Simulation summary

Q: What does PBEsol on HSE06 geometries give for a Ti_i center in monoclinic HfO2 (P21/c, #14) (charge -1, spin 1/2, about C1 symmetry, nucleus: Hf with 7 O at 2.10 to 2.30 Å and 1 Ti at 2.51 Å, 2.51 Å from the atom with the most spin)?
A: The Voronoi spin population of the atom is 0.066 electrons.

Q: What does LDA on r2SCAN+rVV10 geometries give for a shorted capacitor of polar (Pca21) Hf0.5Zr0.5O2 (001) between Mo(110) electrodes (8 cation planes thick, ordered alloy, bcc Mo strained to fit the film, abrupt single-domain model, polarization counted from cubic fluorite, with 1/2 O removed and 1/2 F added for each outermost cation at its top interface, polarized away from the top interface) (remark: not checked against measurements)?
A: The out-of-plane internal field E_int in the film (positive if parallel to the polarization) is -0.6 MV/cm.

Q: What does r2SCAN with HSE06 band edges give for interstitial Al in hexagonal La2O3 (P-3m1) (remark: a lower state may be missing; a charge may not be stable; a further charge may be stable)?
A: The max. stable charge state q is 3 e and the lower limit of the stable charge states is 1 e.

Q: What does ωB97X-D3(BJ) give for the gas-phase ligand exchange AlH(CH3)2 + BCl3 → AlH(CH3)Cl + BCl2CH3?
A: The entropy of activation at 298 K with respect to the free reactants (singlet channel, 1 bar standard state) is -176.8 J/(mol K) and the ΔZPE‡ (singlet, relative to separated reactants) is 6.2 kJ mol⁻¹.

Q: What does PBE0-D3(BJ)//ωB97X-D3(BJ) give for the gas-phase ion-pair formation e⁻ + Sn(vinyl)3 → Sn(vinyl)2⁺ + C2H3⁻ + e⁻ (remark: not checked against measurements)?
A: The Eth (thermochemical, 0 K) is 8.95 eV.

Task: estimate the PBEsol ΔSCF on r2SCAN+rVV10 geometries result for a C atom (in C3H10N, which has no bond to the surface; bonded to 3 H and C) of reacted HNEtMe (turned into C3H10N (with H from the slab, with no bond to the surface)) on α-quartz SiO2(0001) with 9.7 geminal silanols per nm² (coverage 0.70 per nm²) (remark: its lab check passed, but had no case like this; other products may be lower).
Answer: C 1s BE (vs. E_vac of the adsorbate-free surface, one-point calibration to experiment) 291.06 eV

Task: estimate the DFT-r2SCAN result for the Σ3 (10-10) twin boundary in corundum Al2O3.
Answer: shortest Al-Al distance 2.64 Å, minimum Al–O interatomic distance 1.77 Å and shortest O-O distance 2.49 Å

Task: estimate the DFT-HSE06 result for a nearest-neighbor O_N–v_Ga pair in wurtzite GaN (P63mc, #186) (charge +1, spin 3/2, about Cs symmetry, nucleus: Ga with 4 N at 1.93 to 1.95 Å, 1.94 Å from the atom with the most spin, mean of 2 alike) (remark: a state with opposed spins is lower; the ground state is unsure; the isotropic part lacks core polarization).
Answer: ⁶⁹Ga principal hyperfine coupling constant (smallest in magnitude) -33.3 MHz, intermediate-magnitude principal value of the ⁶⁹Ga hyperfine tensor -33.9 MHz and ⁶⁹Ga principal hyperfine coupling constant (largest in magnitude) -34.6 MHz

Task: estimate the optB88-vdW//rev-vdW-DF2 result for the ALD surface step Sc(CH3C(O)CHC(CH2)O)* → Sc* + CH3C(O)CHC(CH2)O* on the Al/Sc-terminated Al3Sc(111) slab (remark: the same calculation in rev-vdW-DF2 missed its lab check; the saddle has no imaginary mode on a rigid slab; DFT didn't follow the whole path).
Answer: activation energy from the adsorbed reactant 1.89 eV

Task: estimate the r2SCAN-D4//PBE0-D3(BJ) result for the gas-phase reaction SnH3(NHMe) → SnH3 + NHMe (remark: not checked against measurements).
Answer: bond dissociation enthalpy (BDE) at 298 K 250.0 kJ mol⁻¹

Q: What does HISS give for amorphous Ga2O3 with one O atom replaced by F (at an O site with original Ga–O bond lengths of 1.79, 1.86 and 1.98 Å, EF at the CBM, referenced to ½F2 and ½O2) (remark: a learned potential made the glass; not checked against measurements; one site in one model; the ion has left its site, so it's more like an interstitial near a neutral vacancy)?
A: The formation energy at charge -1 is 0.24 eV.

Task: estimate the LAK on r2SCAN geometries result for a Zn atom (neighbours O at 1.92, 1.98 and 2.03 Å; H at 1.71 Å; nearest metal In at 2.88 Å; 1.71 Å from the defect) at an O vacancy holding one H (charge +1; as H on metal; the missing O was bonded to 2 In, 1 Ga and 1 Zn; nearest metals Zn at 2.0 Å, In at 2.1 Å, Ga at 2.3 Å, In at 2.5 Å and Zn at 3.2 Å) in amorphous 3:1:2 indium-gallium-zinc oxide (remark: such values missed their lab check; a learned potential made the glass).
Answer: nuclear quadrupole coupling constant C_Q of ⁶⁷Zn -18.5 MHz and η (EFG) 0.54

Task: estimate the ωB97M(2)//PBE0-D3(BJ) result for the gas-phase reaction AlH2Et → AlH + C2H6 (remark: not checked against measurements).
Answer: one-step enthalpy of the transition state relative to the reactants at 298 K 254.9 kJ mol⁻¹

Task: estimate the rev-vdW-DF2 result for Ru_Ti in Al3Ti(110) (Al-terminated, site depth 1.3 Å).
Answer: vertical position of Ru above the clean surface's outermost atoms -1.46 Å, distance of Ru from the ideal lattice position 0.21 Å, nearest-neighbor Ru–Al distance 2.52 Å, atoms-in-molecules (AIM) charge of ruthenium -2.27 e and maximum atomic displacement d_max in the host 0.08 Å

Task: estimate the r2SCAN+rVV10 result for the reaction Si-O + H2 → Si-H + H-O of one molecule with one Si-O bond in Si27C18O45H54 model of porous organosilicate glass (SiCOH) with two methyls for every three silicon atoms (a single 1.62 Å bond, picked for its low TS energy, between the attacked Si (bound to 3 O, 1 C) and the leaving O (bound to 2 Si, bond angle 136°)) (remark: this method missed its lab check on reaction energies; the glass is a bond-switching model).
Answer: Gibbs free energy of reaction at 25 °C with each gas at 1 bar 1.83 eV, Gibbs free energy of reaction at 400 °C with each gas at 1 bar 2.28 eV and Gibbs free energy of reaction at 900 °C with each gas at 1 bar 2.88 eV

Task: estimate the DFT-r2SCAN result for N on C's site next to P on C's site in 4H-SiC (P63mc) (4H polytype, charge 0, Cs symmetry, local vibrational mode: the only one, in a phonon gap) (remark: its lab check passed, but had no case like this).
Answer: harmonic frequency ω 715 cm⁻¹, harmonic vibrational frequency (96-site supercell, single k-point) 690 cm⁻¹ and harmonic vibrational frequency with the defect's ¹⁴N replaced by ¹⁵N 703 cm⁻¹